Calculated properties

Formula, Symmetry, System, Method, Theoretical bandgap energy [eV]
Mg2Sn3ZnO6, Pm, -, HSE06, 1.85
C9H8BrNO2, P-1, at 4 GPa, r2SCAN+D4, 1.66
Ru2RhAl, P4/mmm, -, HSE06, 0.00
AgLiP2Sr2, "P-6m2, #187", -, LC-ωPBE, 5.60
Mg2ZrTiO6, P4/mmm, -, DD-r2SCANH, 2.51
InO3Sb, "Pnma, #62", strained +3.6% in shear between [010] and [001], HSE06, 2.86
C2Ca, "P42/mnm, #136", -, HSE06, 3.23
HgPb5S6, "C2/m, #12", -, HSE06, 1.09
AlAs8Ga3In4, "P-4m2, #115", -, HSE06, 0.86
GdTaS4, C2/c, -, HSE06, 0.96
ScHfTaO6, P-31c, -, HSE06, 5.09
CaHfN2O8, "P-3, #147", -, HSE12, 5.93
ZnLuAlSe4, I-4, at 4 GPa, HSE06, 2.59
Br4MnRb2, "Fmmm, #69", -, B1WC, 4.36
C2Cl4N3P, "Cmcm, #63", -, rVV10, 3.47
Ge3O8Pb5, "Cm, #8", -, PBEsol, 1.50